Task: estimate the DFT-r2SCAN result for CoZr₁₀Sb₅ (space group No. 97).
Answer: field gradient Vzz (Co) 3.90 ×10²¹ V/m², field gradient's asymmetry (Co) 0.00, quadrupole coupling size (Co) 39.6 MHz and highest NQR line (Co) 8.50 MHz

Q: What does r2SCAN+rVV10 give for RbLiSeCl6 (space group P312)?
A: The field gradient Vzz (Rb) is -3.49 ×10²¹ V/m², the field gradient's asymmetry (Rb) is 0.00, the quadrupole coupling size (Rb) is 11.3 MHz, the highest NQR line (Rb) is 5.63 MHz, the field gradient Vzz (Li) is 0.013 ×10²¹ V/m² and the field gradient's asymmetry (Li) is 0.00.

Q: What does DFT-r2SCAN give for KNpB12 (space group Fm-3m)?
A: The field gradient Vzz (K) is 0.04 ×10²¹ V/m², the field gradient Vzz (B) is -1.18 ×10²¹ V/m², the field gradient's asymmetry (B) is 0.34, the quadrupole coupling size (B) is 1.16 MHz and the highest NQR line (B) is 0.591 MHz.

Q: What does DFT-r2SCAN give for Al₅PdSr (space group No. 123)?
A: The field gradient Vzz (Sr) is 1.61 ×10²¹ V/m², the field gradient's asymmetry (Sr) is 0.00, the quadrupole coupling size (Sr) is 11.9 MHz, the highest NQR line (Sr) is 1.98 MHz, the field gradient Vzz (Pd) is -0.94 ×10²¹ V/m² and the field gradient's asymmetry (Pd) is 0.00.

Task: estimate the DFT-r2SCAN result for Hg₃Li (space group No. 194).
Answer: field gradient Vzz (Li) -0.02 ×10²¹ V/m²

Q: What does DFT-r2SCAN give for AuSb₂P (space group No. 8)?
A: The field gradient Vzz (P) is -1.01 ×10²¹ V/m² and the field gradient's asymmetry (P) is 0.90.

Task: estimate the r2SCAN+rVV10 result for PaAc₂RbS₆ (space group No. 146).
Answer: field gradient Vzz (Rb) 4.08 ×10²¹ V/m², field gradient's asymmetry (Rb) 0.00, quadrupole coupling size (Rb) 13.2 MHz, highest NQR line (Rb) 6.59 MHz, field gradient Vzz (Pa) -4.21 ×10²¹ V/m² and field gradient's asymmetry (Pa) 0.00

Q: What does r2SCAN+rVV10 give for LiTl2RhCl6 (space group P-3m1)?
A: The field gradient Vzz (Li) is 0.043 ×10²¹ V/m², the field gradient's asymmetry (Li) is 0.00, the quadrupole coupling size (Li) is 0.042 MHz, the highest NQR line (Li) is 0.021 MHz, the field gradient Vzz (Tl) is 3.39 ×10²¹ V/m² and the field gradient's asymmetry (Tl) is 0.00.